First-principles data

According to r2SCAN+D4, BiV2Te3I (space group No. 156) has a shear modulus of 17 GPa and a Young modulus of 43 GPa.

At the PBEsol level, the (0001) surface of Zr3Ta2Ga3C (space group P63/mcm) shows an E_vac − EF of 3.8 eV.

According to r2SCAN, α-NaTiO(PO4) has a net magnetic moment μ of 0.0 Bohr magnetons per atom.

According to r2SCAN, Cs2Mg2RhSb3O12 (space group No. 81) has a net magnetic moment μ of 0.0 Bohr magnetons per atom.

According to r2SCAN+rVV10, the (103) surface of BaRhPdBi2 (space group P21/m) has an E_vac − EF of 3.7 eV.

At the r2SCAN level, Fe2CoPt (space group No. 123) shows a net magnetic moment μ of 0.0 Bohr magnetons per atom.

According to r2SCAN, Zr4Mn3Fe3Co2 (space group No. 187) has a calculated density of 7.29 g/cm^3, a cohesive energy per atom of 4.86 eV per atom and a DOS(EF) of 0.474 per eV per atom.

According to HSE06, Sr6Cr2Ge3WO18 (space group No. 164) has a calculated direct band gap of 3.21 eV.

At the r2SCAN+rVV10 level, CsMo30Sb12P24 (space group Pmm2) shows an area-weighted mean surface energy from the Wulff construction of 0.40 J m⁻², a Wulff area ratio A_{hkl}/A_total for the dominant form of 84 %, an ECS flatness of 9.78, a Wulff shape elongation of 1.01 and a sphericity Ψ of the equilibrium particle shape of 0.44.

According to r2SCAN+rVV10, CsIn2Te4 (space group No. 2) has an average volume per atom of 41 A^3/atom.

According to r2SCAN+U+rVV10, Cu2B2O5 (space group No. 2) has an average volume per atom of 10 A^3/atom.

At the r2SCAN level, Co3Pt (space group No. 13) shows an average volume per atom of 12 A^3/atom.

According to HSE06, Ti5O7N2 (space group No. 12) has an average volume per atom of 11 A^3/atom.

At the r2SCAN+D4 level, the (001) facet of LuTe3 (space group No. 2) shows an E_vac − EF of 6.2 eV.

At the r2SCAN level, Sr29La2O32 (space group No. 65) shows a ΔHf of -3.0 eV per atom.

At the HSE06 level, TiIrP (space group No. 216) shows a calculated band gap of 1.8 eV.